First-principles data

r2SCAN meta-GGA predicts that Co1 In4 (Im-3m, #229) has a volume per atom of 23 Å³ per atom.